DFT results

substitutional nitrogen (N_O) near the interface in an amorphous Al2O3-on-InGa3Zn2O8 stack, both layers amorphous, 0.7 Å into the amorphous Al2O3 from interface 1, at a site bonded to 3 Al by hybrid DFT (HSE06) (remark: one site in one model) => total spin magnetization in charge state 0 1 μ_B, distance from the N atom to its nearest bonded neighbor, Al, in the 0 charge state 1.848 angstrom, intrinsic atomic orbital (IAO) partial charge of N in charge state 0 -0.77 e, peak single-atom spin from Hirshfeld population analysis, on N, in the 0 charge state 0.72 μ_B
O on N's site with added H near the interface of Al2O3 on Al0.25Ga0.75N(0001), 3.6 Å into the Al0.25Ga0.75N from interface 1, the Ga face, (0001), of Al0.25Ga0.75N against Al2O3 by hybrid DFT (HSE06) (remark: one site in one model; the passivant doesn't stay bonded at the defect) => total spin magnetization in charge state +1 1 μ_B, peak single-atom spin from Hirshfeld population analysis, on H, in the +1 charge state 0.34 μ_B